Pd$_7$GaTe$_2$ in I4/mmm | r²SCAN | elastic tensor component C$_{11}$ 141 GPa | elastic tensor component C$_{12}$ 125 GPa | elastic tensor component C$_{13}$ 122 GPa | elastic tensor component C$_{33}$ 171 GPa | elastic tensor component C$_{44}$ 61.1 GPa | elastic tensor component C$_{66}$ 36.9 GPa
BaAg$_2$MnV$_2$O$_8$ in P-3 | r²SCAN+U | elastic tensor component C$_{15}$ 0.1 GPa
Ca3PtGa3Si2 in P-62m | r²SCAN | elastic tensor component C$_{11}$ 125 GPa | elastic tensor component C$_{12}$ 40.2 GPa | elastic tensor component C$_{13}$ 49.9 GPa | elastic tensor component C$_{33}$ 155 GPa | elastic tensor component C$_{44}$ 68.0 GPa
La$_2$Mg$_4$CoPd in Amm2 | r²SCAN | elastic tensor component C$_{11}$ 74.6 GPa | elastic tensor component C$_{12}$ 46.2 GPa | elastic tensor component C$_{13}$ 26.0 GPa | elastic tensor component C$_{22}$ 65.4 GPa | elastic tensor component C$_{23}$ 39.1 GPa | elastic tensor component C$_{33}$ 88.8 GPa
Y2Pd4GaAl3 in P-4m2 | r²SCAN | elastic tensor component C$_{11}$ 146 GPa | elastic tensor component C$_{12}$ 83.5 GPa | elastic tensor component C$_{13}$ 114 GPa | elastic tensor component C$_{33}$ 136 GPa | elastic tensor component C$_{44}$ 37.3 GPa | elastic tensor component C$_{66}$ 20.6 GPa
Mn$_3$Cr$_2$O$_8$ in C2/m | r²SCAN+U | elastic tensor component C$_{44}$ 84.4 GPa | elastic tensor component C$_{55}$ 83.7 GPa | elastic tensor component C$_{66}$ 94.5 GPa | elastic tensor component C$_{15}$ -18.4 GPa | elastic tensor component C$_{25}$ -8.0 GPa | elastic tensor component C$_{35}$ -35.4 GPa
Nb6WMn in I4/mmm | r²SCAN | elastic tensor component C$_{11}$ 233 GPa | elastic tensor component C$_{12}$ 139 GPa | elastic tensor component C$_{13}$ 122 GPa | elastic tensor component C$_{33}$ 282 GPa | elastic tensor component C$_{44}$ 43.4 GPa | elastic tensor component C$_{66}$ 61.8 GPa
Mg$_2$WO$_5$ in Cmcm | r²SCAN | elastic tensor component C$_{11}$ 333 GPa | elastic tensor component C$_{12}$ 98.5 GPa | elastic tensor component C$_{13}$ 116 GPa | elastic tensor component C$_{22}$ 187 GPa | elastic tensor component C$_{23}$ 40.6 GPa | elastic tensor component C$_{33}$ 246 GPa